[optB88-vdW//rev-vdW-DF2] the reaction 5 MoOCl4(g) + 26 SiH3Cl(g) → Mo5Si3(s) + 5 SiCl4(g) + 13 SiCl2(g) + 5 SiO(g) + 39 H2(g) (remark: this method missed its lab check, putting depositions too far uphill): ΔEel for the reaction = 9.80 eV, ΔG_rxn (200 °C, each gas at 1 bar) = -9.74 eV, ΔG_rxn (300 °C, each gas at 1 bar) = -13.37 eV, ΔG_rxn (400 °C, each gas at 1 bar) = -17.03 eV
[LDA] perovskite-type KTaO3 in which sodium replaces 2 of the potassium atoms in 8 formula units, one special quasirandom structure, stress-free geometry, space group P4/mmm, pseudocubic a ≤ b ≤ c, mechanically clamped single domain at 0 K (remark: the same calculation in r2SCAN+rVV10 missed its lab check; the soft mode is very sensitive to the pseudopotentials): relative permittivity εr in the c direction from the D–E chord between ±1 MV/cm = 159, c-axis induced polarization at E = 1 MV/cm = 14.00 μC cm⁻², volumetric capacitive energy density at 1 MV cm⁻¹ along c = 5.10 J/cm³
[HSE06] zinc-blende BP in F-43m, Pt on B's site: zero-phonon energy for electron capture at a centre of charge +1 = 1.18 eV, Franck-Condon shift dFC for capture of an electron by a center of charge +1 = 0.12 eV, mean phonon energy of the q → q − 1 electron-capture transition with q = +1 = 61 meV, lower bound to the Huang-Rhys S factor for electron capture at a centre in charge state +1 = 1.9, classical electron capture barrier ΔEb (initial charge +1) = 2.39 eV, luminescence peak if a centre of charge +1 captures an electron radiatively = 1.06 eV
[GGA-PBEsol] polar orthorhombic (Pca21) ZrO2 with Y on 3.12% of the cation sites and H on 1.56% of the anion sites, stress-free, one quasi-random Zr31YO63H cell (remark: not checked against measurements): mean high-frequency relative permittivity = 5.49
[rev-vdW-DF2//r²SCAN+rVV10] anatase TiO2(001) with a terminal hydroxyl coverage of 4.7 OH/nm², reaction O-H* + Zr(NMe2)4 → O-Zr(NMe2)3* + HNMe2 (first ligand exchange), 1.28 nm² simulation cell (remark: not checked against measurements; other bonds change too): ΔE_rxn from the separated reactants to the separated products = -2.47 eV, reaction energy ΔE, separated reactants → adsorbed products (before desorption) = -3.38 eV, desorption energy of the gas-phase product = 0.91 eV
[G0W0@ωB97X-D3(BJ)//ωB97X-D3(BJ)] gaseous TiBr, name: titanium monobromide (remark: not checked against measurements): ionization energy of occupied level 1, counted from the highest, degenerate levels grouped = 7.0 eV, ionization energy of occupied level 2, counted from the highest, degenerate levels grouped = 8.0 eV, ionization energy of occupied level 3, counted from the highest, degenerate levels grouped = 10.0 eV, ionization energy of occupied level 4, counted from the highest, degenerate levels grouped = 10.2 eV, ionization energy of occupied level 5, counted from the highest, degenerate levels grouped = 10.9 eV, ionization energy of occupied level 6, counted from the highest, degenerate levels grouped = 22.5 eV
[binary-encounter-Bethe (BEB) theory on G0W0 levels//ωB97X-D3(BJ)] gaseous W(CO)4(CNMe), name: tetracarbonyl(methyl isocyanide)tungsten (remark: not checked against measurements): total cross section for ionization by electron impact at 50 eV = 24.4 Å², total cross section for ionization by electron impact at 70 eV = 26.1 Å², total cross section for ionization by electron impact at 100 eV = 25.8 Å², total cross section for ionization by electron impact at 200 eV = 21.1 Å², total cross section for ionization by electron impact at 500 eV = 12.8 Å², total cross section for ionization by electron impact at 1000 eV = 7.83 Å²
[ωB97M-V/SMD//B3LYP-D4] Si–O bond scission of Si(CH3)2–O by aqueous H3PO4 in cyclic Si(CH3)2O(SiH2O) (cluster model for a low-dielectric-constant organosilicate), with 3 extra explicit water molecules and 1 M etchant, via an associative route (remark: this method missed its lab check): electronic part (gas phase) of the Gibbs activation barrier at 25 °C = -80.1 kJ mol⁻¹, continuum solvation term of the activation Gibbs energy ΔG‡ at 25 °C = 70.1 kJ mol⁻¹, ΔZPE term of the free-energy barrier ΔG‡ at 25 °C = 6.5 kJ mol⁻¹, thermal enthalpy part of the Gibbs energy barrier at 25 °C = -1.2 kJ mol⁻¹, −TΔS‡ at 25 °C = 58.0 kJ mol⁻¹
[ωB97M-V//ωB97X-D3(BJ)] ligand exchange Nb(N(CH3)2)5(g) + SiH2Cl2(g) → Nb(N(CH3)2)4Cl(g) + SiH2ClN(CH3)2(g) (remark: not checked against measurements): enthalpy change from reactants to products at 298 K = -78.6 kJ mol⁻¹, Gibbs free energy of the products relative to the reactants at 100 °C and 1 bar = -95.0 kJ mol⁻¹, Gibbs free energy of the products relative to the reactants at 200 °C and 1 bar = -98.0 kJ mol⁻¹, Gibbs free energy of the products relative to the reactants at 300 °C and 1 bar = -100.8 kJ mol⁻¹, Gibbs free energy of the products relative to the reactants at 400 °C and 1 bar = -103.2 kJ mol⁻¹
[r²SCAN] amorphous indium zinc oxide with an atomic In:Zn ratio of 2:1, O atom (bonded to 3 In; to 4 In without the defect; 2.73 Å from the defect) at an O vacancy (charge +2; the missing O was bonded to 3 In and 1 Zn; nearest metals Zn at 2.1 Å, In at 2.4 Å, In at 2.5 Å, In at 3.0 Å and Zn at 3.7 Å) (remark: not checked against measurements; a learned potential made the glass; includes a lasting rearrangement of the glass; without the cell's charged background, about 0.2 eV higher per unit of positive charge; with the core hole its sign may differ): O 1s XPS binding energy shift (initial-state approximation) referenced to the mean of all O sites in the defect-free film = -0.09 eV, initial-state contribution to the O 1s binding energy shift, referenced to the same atom with no defect present = -0.25 eV
[HSE06-D3(BJ)//r²SCAN+rVV10 with a ωB97M-V cluster correction] bare (0001) face of low quartz (SiO2) terminated by siloxane groups, reaction NH3 → NH2* + H* (dissociative adsorption), computational cell spanning 1.44 nm^2 (remark: not checked against measurements; another bond may react more easily; may be largely strain): reaction energy ΔEr with respect to the isolated reactants = 1.70 eV
[r²SCAN] amorphous indium gallium zinc oxide with an atomic ratio of In:Ga:Zn = 3:1:2, Zn atom (bonded to 4 O; 3.60 Å from the defect) at an O vacancy (charge +2; the missing O was bonded to 1 In, 2 Ga and 1 Zn; nearest metals Zn at 2.2 Å, Ga at 2.3 Å, Ga at 2.4 Å, In at 2.5 Å and Zn at 3.4 Å) (remark: such values missed their lab check; a learned potential made the glass): C_Q (e²qQ/h) of ⁶⁷Zn = -20.3 MHz, asymmetry parameter η of the electric field gradient tensor = 0.88
[PBEsol ΔSCF on r²SCAN+rVV10 geometries] bare θ-TaN(0001), ending in Ta, surface Ta atom (bonded to H and 3 N, and to C and Si of the adsorbate; 0.1 Å above the adsorbate-free surface's top heavy atom) beside reacted SiMe2(NMe2)2 (split into C4H12NSi (on Ta) and C2H6N (on Ta)), adsorbate coverage of 1.12 per nm² (remark: its lab check passed, but had no case like this; the surface is metastable, as it has a lower form; its calibration, in a metal, may not carry over; other products may be lower): Ta 4f7/2 core-level binding energy (CLBE, Fermi-level reference, aligned to one measured peak) = 22.67 eV
[B3LYP-D4/C-PCM] second transition state in the aqueous cleavage of the Si-O bond of Si(OH)3-OAs(OH)2 (a cluster model of arsenic-doped oxide) by F⁻ with NH4⁺, 3 further explicit waters, etchant at 1 mol/L, its parts already together, associative path; at this point: Si-O breaks: Si–O distance to the leaving group = 2.265 Å, magnitude of the imaginary frequency ν‡ = 190 cm⁻¹
[HSE06-D3(BJ)//r²SCAN+rVV10] amorphous Si3N4 with NH2 and NH surface densities of 4.3 and 4.3 nm⁻², etch step (*N)2(*NH)SiF + HF(g) + NH3(g) → (*N)(*NH)SiF2 + *NH + NH3(g) (HF breaking the Si-N back bond (to *N), with NH3 as the proton's relay), cleavage of the 1.78 Å bond of the Si initially coordinated by F at 1.61 Å and N at 1.70, 1.78 and 1.82 Å, cell area 1.16 nm² (remark: one patch of a glass that a learned potential made; one site of one small amorphous model; the surface is metastable, as it has a lower form): calculated thin-slab energy gap before the reaction step, taking surface states into account = 4.55 eV, E_HOMO (slab, before reaction, vs. vacuum) = -5.40 eV, LUMO level of the slab before the etch step (E_vac = 0) = -0.85 eV
[r²SCAN on r²SCAN+rVV10 geometries] bare W(110), C atom (in C3NiO3; bonded to O and Ni) of the adsorbed product of the step Ni(CO)4 → Ni(CO)3* + CO*, coverage 0.88 per nm² (remark: the product may have lower forms): C Bader charge (ground state) = 1.01 e, net Bader charge of the core-ionized carbon atom, core-hole charge included = 0.38 e, number of electrons gained by the adsorbate on core-hole formation from Bader analysis, which overestimates the charge transfer = 0.96
[PBEsol on HSE06 geometries] β-gallium(III) oxide in C2/m, complex formed by an iron dopant on a gallium site and a magnesium dopant on a gallium site (FeGa–MgGa), charge -1, spin 5/2, on the Ga site with 6 O at a mean 2.00 Å and the Ga site with 6 O at a mean 2.00 Å, about C1 symmetry, nucleus: O with 2 Ga at 1.84 to 1.97 Å, 1 Fe at 2.07 Å and 1 Mg at 2.14 Å, 2.07 Å from the atom with the most spin (remark: the sign means little, as η is near 1): CQ(¹⁷O) = -3.33 MHz
[r²SCAN] amorphous Ga-Zn oxide (Ga:Zn = 1:1), Ga atom (bonded to 4 O; 3.26 Å from the defect) at an O vacancy (charge 0; the missing O was bonded to 4 Zn; nearest metals Zn at 1.8 Å, Zn at 1.8 Å, Zn at 1.9 Å, Zn at 3.0 Å and Ga at 3.3 Å) (remark: such values missed their lab check; a learned potential made the glass): nuclear quadrupole coupling constant C_Q of ⁷¹Ga = -9.8 MHz, asymmetry parameter η of the electric field gradient tensor = 0.81
[HSE06 ΔSCF] HfSiO4/Si(001), O atom (bonded to 1 Si at 1.69 Å and 2 Hf at 2.13 to 2.19 Å; 5.4 Å from the defect's centre; 3.1 Å into the amorphous HfSiO4 from the interface) at an O vacancy (charge 0; 2.8 Å into the amorphous HfSiO4 from the interface) in a stack (remark: atoms' shifts narrowly missed their lab check; one small model of the interface; includes a wider rearrangement of the stack; atoms move off their sites): defect-induced shift in the O 1s binding energy of the same atom = 1.13 eV
[r²SCAN] CuAl2 in I4/mcm, Ru-O pair (Ru on Cu's site and interstitial O), θ phase structure, 96-site supercell, 5.71 Å apart, sharing no host neighbours, O beside 4 Al: d_min(O-Al) = 1.91 Å
[PBEsol at r²SCAN's lattice] theta-aluminum oxide, complex formed by a silicon dopant on an aluminum site and an oxygen vacancy defect (SiAl–VO), charge 0, at a 3-fold site of O, C1 symmetry, atom: the defect's Si, with 3 O and 1 Al as neighbours: ωE (stiffest axis, all other atoms clamped) = 521 cm⁻¹
[harmonic transition-state theory on RPBE//rev-vdW-DF2] IrO(CH2CHCH2)(ads) → Ir(CH2CHCH2)(ads) + O(ads) on the Ir(100) surface: log10 kf(200 °C) in s⁻¹ = 6.2, log10 kf(300 °C) in s⁻¹ = 7.4, log10 kf(400 °C) in s⁻¹ = 8.2, log10 kb (s⁻¹ per site, unit coverages) at 300 °C = 7.0
[r²SCAN+rVV10] pristine Cu(111), W atom (in ClO2W; bonded to 2 O and Cl, and to Cu of the surface) of reacted WO2Cl2 (split into ClO2W (on Cu) and Cl (on Cu)), adsorbate coverage of 1.14 per nm² (remark: other products may be lower): W–O bond length = 1.74 Å, W–Cl bond length = 2.25 Å, W–Cu bond length to the surface = 2.45 Å, height z (z = 0 at the top heavy atom of the adsorbate-free surface) = 2.2 Å
[ωB97M-V with measured sublimation enthalpies and rev-vdW-DF2's formation energy of the solid] reaction Ti(CH3)2Cp2(g) + 2 SiH3N(CH3)2(g) → TiSi2(s) + 2 CpH(g) + 2 CH3NCH2(g) + 1/2 C2H4(g) + 3 H2(g) + CH4(g) (remark: this method missed its lab check): change in enthalpy on reaction, ΔH, at 298 K = 2.07 eV
[HSE06] hexagonal lanthana, complex formed by a hafnium dopant on a lanthanum site and an oxygen self-interstitial (Hf_La–O_i), charge +2, spin 1/2, about C1 symmetry, nucleus: Hf with 6 O at 2.05 to 2.27 Å, part of the defect, 3.2 Å from the atom with the most spin: net unpaired spin inside the atomic Voronoi polyhedron = -0.011 electrons, d-projected spin magnetization within the atom's PAW sphere = -0.008 electrons
[G0W0@ωB97X-D3(BJ)//ωB97X-D3(BJ)] gaseous AsMe2(NHMe), name: dimethyl(methylamino)arsine: ionization energy of occupied level 7, counted from the highest, degenerate levels grouped = 15.1 eV, ionization energy of occupied level 8, counted from the highest, degenerate levels grouped = 15.9 eV, ionization energy of occupied level 9, counted from the highest, degenerate levels grouped = 18.1 eV
[HSE06] rutile tin dioxide, iridium dopant on a tin site (IrSn), charge +2, spin 1/2, about D2h symmetry, nucleus: O with 1 Ir at 1.87 Å and 2 Sn at 2.24 Å, 1.87 Å from the atom with the most spin, mean of 2 alike: integrated p spin density inside the atomic PAW sphere = -0.040 electrons
[ωB97M-V/SMD//B3LYP-D4] the aqueous cleavage of the Ga-O bond of GaCl2(H2O)-OGa(OH)2(H2O) (a cluster model of Ga2O3) by acid hydrolysis with H3O⁺, 3 further explicit waters, etchant at 1 mol/L, hydrolysis (remark: this method missed its lab check; includes the metal's uptake of water; the metal may hold too few waters; forms with a further bridge, which can be much lower, were left out): G_rel of the reactant complex (RC) at 25 °C, with the infinitely separated reactants set to zero = -19.7 kJ mol⁻¹, G(TS) − ΣG(isolated reactants) for Ga–O bond cleavage at 25 °C = 7.5 kJ mol⁻¹, relative Gibbs energy of the post-reaction complex (25 °C, separated reactants as zero) = -6.6 kJ mol⁻¹
[transition-state theory with Eckart tunneling on PBE0-D3(BJ)//ωB97X-D3(BJ)] protolysis reaction Ga(CH3)3(g) + CH3C(O)OH(g) → Ga(CH3C(O)O)(CH3)2(g) + CH4(g) (remark: the same calculation in ωB97M-V missed its lab check on rates; overstated, as the saddle lies below the reactants): base-10 logarithm of the limiting high-pressure rate constant k∞ in cm³ molecule⁻¹ s⁻¹ at 100 °C = -10.3, base-10 logarithm of the limiting high-pressure rate constant k∞ in cm³ molecule⁻¹ s⁻¹ at 200 °C = -11.2, base-10 logarithm of the limiting high-pressure rate constant k∞ in cm³ molecule⁻¹ s⁻¹ at 300 °C = -11.8, base-10 logarithm of the limiting high-pressure rate constant k∞ in cm³ molecule⁻¹ s⁻¹ at 400 °C = -12.1
[r²SCAN ΔSCF] amorphous SiO2 between Mo(110) electrodes with 1.8 more O per nm², Mo atom (bonded to 1 O at 2.38 Å, 1 B at 2.44 Å and 9 Mo at 2.61 to 3.19 Å; bonded to the added B; in the electrode's outer plane) at interstitial B (1.7 Å into the amorphous SiO2 from the electrode's outer plane) in a stack (remark: atoms' shifts narrowly missed their lab check; one small model of the interface; the stack has a lower, rebuilt form; includes a wider rearrangement of the stack): defect-induced shift in the Mo 3d binding energy of the same atom = -0.30 eV
[rev-vdW-DF2] Al(CH3)2 on Al/Ir-terminated IrAl(110) in the presence of preadsorbed chlorine (7.8 × 10¹⁴ atoms/cm²), periodic surface cell of 1.02 square nanometres (remark: this method missed its lab check on clean surfaces): formation energy, ΔE_form, using solid Al, CH4 gas and H2 gas as references = -0.17 eV
[r²SCAN] amorphous indium gallium zinc oxide with an atomic ratio of In:Ga:Zn = 4:1:1, O atom (neighbours In at 2.12 Å (which has 6 O), In at 2.15 Å (4 O), In at 2.22 Å (6 O), In at 2.33 Å (5 O); 2.38 Å from the defect) at an O vacancy (charge 0; the missing O was bonded to 4 In; nearest metals In at 1.6 Å, In at 1.9 Å, In at 2.0 Å, In at 2.7 Å and In at 3.6 Å) (remark: such values missed their lab check; a learned potential made the glass): ¹⁷O quadrupole coupling C_Q (eQV_zz/h) = 2.55 MHz, asymmetry parameter η of the electric field gradient tensor = 0.60